Calculated properties

## hydroxylated α-cristobalite SiO₂(101) (single silanols, 4.9 OH/nm²), band of the bend of OH bonded to Si (mixed with the Si-O stretch of OH bonded to Si; one mode per cell) at the reacting site after the step O-H* + Ir(MeCp)(chd) → O-Ir(chd)* + MeCpH (chd = 1,3-cyclohexadiene), supercell cross-section 1.6 nm²
r²SCAN+rVV10 results
remark: not checked against measurements; the product may have lower forms
I_IR per cell (E ⊥ surface): 46 km/mol